Simulation summary

| compound | symmetry | functional | result |
|---|---|---|---|
| Sc2FeNiGa4 | Amm2 | DFT (r2SCAN) | shear modulus 57.4 GPa; modulus of elasticity 147 GPa; Poisson ratio (ν) 0.28; D_calc 6.40 g/cc; hydrostatic bulk modulus 110 GPa; elastic anisotropy index Aᵁ 0.72 |
| Mn3(AsO4)2 | P2_1/c | r2SCAN+U | average electron effective mass 0.39 m_0 |
| V3TeI4Cl3 | Cm | r2SCAN+U+rVV10 | saturation magnetization 0.22 T |
| Y4Ti3GeO14 | R-3m | DFT (r2SCAN) | enthalpy of formation -3.45 eV per atom |